Computed values

We ran r2SCAN+rVV10 shifted to the HSE06 gap on CuScTe<sub>2</sub> (copper scandium telluride) (space group P-42<sub>1</sub>m, no. 113) and found that its computed E<sub>onset</sub> − E<sub>g</sub> is 0.45 eV, its photon energy at which the direct absorption coefficient reaches 10 μm⁻¹ is 1.83 eV, its 589 nm absorption coefficient due to k-conserving transitions is 51 per μm and its ideal PCE at 0.5 μm absorber thickness (direct transitions only) is 23.3 %.
We ran DFT-r2SCAN on Ca<sub>3</sub>Pt<sub>4</sub>Si<sub>4</sub> (calcium platinum silicide) (space group Immm, no. 71) and found that its perceptual lightness L* is 79, its colour parameter a* is -1, its CIELAB b* is 4 and its CIE 1976 a,b chroma is 5.
When MnRhGe (space group P-62m) is calculated with DFT-r2SCAN, the small-sphere absorption in water over the 400–700 nm range is 13 μm²/μm³ and the small-sphere absorption in water over the 700–1350 nm range is 5.0 μm²/μm³.
When BaSrBiF<sub>2</sub> (barium strontium bismuth fluoride) (space group I4mm, no. 107) is calculated with r2SCAN+rVV10, the electron occupation of the 2p subshell per fluorine atom is 5.7 and the barycentre of the filled part of the F 2p band referenced to the Fermi energy is -6.48 eV.
When HoCd3 (space group Cmcm) is calculated with DFT-r2SCAN, the modulus of rigidity is 27.9 GPa, the Young's modulus is 73.2 GPa, the lateral contraction ratio ν is 0.31, the density is 9.09 g/cm^3, the bulk modulus is 64.4 GPa and the universal elastic anisotropy index is 1.3.
We ran r2SCAN+rVV10 shifted to the HSE06 gap on TcK<sub>2</sub>Br<sub>2</sub>Cl<sub>4</sub> (space group C2/m, no. 12) and found that its index of refraction at 589 nm for light polarized 8° from the c-axis is 1.99, its refractive index along the b axis at 589 nm is 1.99 and its refractive index at 589 nm for light polarized almost perpendicular to the bc plane is 2.13.
When Sr<sub>2</sub>AcPaO<sub>6</sub> (strontium actinium protactinium oxide) (space group P2<sub>1</sub>/c, no. 14) is calculated with DFT-r2SCAN, the electron DOS mass m<sub>de</sub> is 16 m_e, the N<sub>c</sub> at 300 K is 1.5e+21 cm⁻³, the energy separation between the two lowest conduction bands is 0.00 eV, the effective mass of holes is 2.3 m_e, the hole density-of-states effective mass is 3.3 m_e and the effective valence band density of states (300 K) is 1.5e+20 cm⁻³.
When Rh<sub>2</sub>WO<sub>6</sub> (rhodium tungsten oxide) (space group P4<sub>2</sub>/mnm, no. 136) is calculated with HSE06 + spin-orbit coupling, the average electron effective mass is 0.72 m_e.
We ran r2SCAN+rVV10 on CaAgScCl6 (space group P-31c) and found that its E_above_hull is 15 meV per atom, its crystal binding energy relative to isolated atoms is 4.13 eV per atom and its density is 3.02 g/cm^3.
When Ag<sub>2</sub>Sc<sub>6</sub>CO (space group Fm-3m, no. 225) is calculated with DFT-r2SCAN, the ΔE<sub>f</sub> is -0.97 eV per atom.
We ran DFT-r2SCAN on fluorite-type PrH<sub>2</sub> and found that its small-sphere absorption in water over the 400–700 nm range is 14 μm²/μm³ and its small-sphere absorption in water over the 700–1350 nm range is 23 μm²/μm³.
When Ca2Co5Si4 (space group Fmmm) is calculated with DFT-r2SCAN, the mean atomic volume is 14.7 Å^3/atom.